ScAg4 [I4/m], (110) facet, thickness t = 13.8 Å / AM05 / calculated bandgap: 0.00 eV